First-principles data

gaseous PbCl4, name: lead tetrachloride; ωB97M-V//ωB97X-D3(BJ); Cl 3p character of the excess-electron orbital in the relaxed anion: 64 %; Pb 6s character of the excess-electron orbital in the relaxed anion: 33 %; RMS orbital radius of the additional electron in the relaxed negative ion: 2.5 Å
amorphous In-Ga-Zn oxide (In:Ga:Zn = 1:1:4), Zn atom (bonded to 4 O; 3.47 Å from the defect) at an O vacancy (charge 0; the missing O was bonded to 1 In, 1 Ga and 2 Zn; nearest metals Ga at 1.6 Å, Zn at 1.7 Å, In at 2.4 Å, Zn at 2.6 Å and Zn at 3.3 Å); LAK on r²SCAN geometries (remark: such values missed their lab check; a learned potential made the glass); ⁶⁷Zn quadrupolar coupling constant C_Q: 20.9 MHz